Lu2Ti2N3 [R-3m] | r²SCAN | magnetic moment per atom 0.00 μB per atom
LiAgAl2S4 [I-4, tetragonal] | r²SCAN | magnetic moment per atom 0.00 μB per atom
Na2MoO4 [Pnma, orthorhombic] | r²SCAN | magnetic moment per atom 0.00 μB per atom
In2Zr6C3Se6 [P6_3/m, hexagonal] | r²SCAN | magnetic moment per atom 0.00 μB per atom
Ni3In2Sn [P-6m2, hexagonal] | r²SCAN | magnetic moment per atom 0.00 μB per atom
Ac4TeSeS4 [P2/m] | r2SCAN+rVV10 | magnetic moment per atom 0.00 μB per atom
Y7Ir6 [P4/mmm, tetragonal] | r²SCAN | magnetic moment per atom 0.00 μB per atom
Ba2Gd5Te7 [I4/mmm, tetragonal] | r²SCAN | magnetic moment per atom 0.00 μB per atom